r²SCAN predicts that an O atom (bonded to 2 Ga and 1 Zn at 1.87 to 1.99 Å) (the higher in coupling of 2 such) in amorphous Ga-Zn-O with Ga:Zn = 5:1 (defect-free, quenched sample 7) (remark: such values missed their lab check; a learned potential made the glass) has a ¹⁷O C_Q of 5.43 MHz and an electric-field-gradient (EFG) asymmetry η of 0.60.